Calculated properties

## amorphous InGaZnO4, O atom (bonded to 3 In and 1 Zn; 3.48 Å from the defect) at interstitial H (charge -1; as a hydroxyl; nearest metals Zn at 2.3 Å, Ga at 2.3 Å, In at 2.6 Å, Ga at 2.7 Å and Ga at 3.2 Å)
r2SCAN meta-GGA results
remark: such values missed their lab check; a learned potential made the glass; it may ionize in a larger cell; metals trap two of the electrons, and in HSE06 such forms are almost never as stable as charge +1; includes a lasting rearrangement of the glass; the sign means little, as η is near 1
C_Q(¹⁷O): -2.66 MHz
quadrupolar asymmetry: 0.95